Fr2CuCl5 (space group P4/mmm, No. 123) / DFT-r2SCAN (remark: doubtful: the k-mesh, or the interpolation on it, may be too coarse) / maximum spin magnetic moment on a single atom 0.535 Bohr magnetons
MgMnSe2 (space group P-4m2, No. 115), 1.5 GPa / DFT (LDA) / maximum spin magnetic moment on a single atom 4.380 Bohr magnetons